Computed values

Task: estimate the MACE-MPA-0 (machine-learned potential) result for BaNbSbO6 [P312] (remark: doubtful: the cell and its end members may not have kept one structure).
Answer: mixing enthalpy with respect to P-31m BaSb2O6 and P-31m BaNb2O6 31.84 meV per atom